Crystal, Symmetry, Functional, Theoretical E_gap [eV]
BiRhZr, "F4̄3m, #216", HSE06 hybrid DFT, 1.36